rhombohedral Li2Lu2Pd2SnSi (R3m) was studied in mTASK, where its CBM effective mass equals 0.38 m0.
Ru2CuAl (P4/mmm) was studied in PET-OMat-S (machine-learned potential), where its average volume per atom equals 13.2 Å³/atom.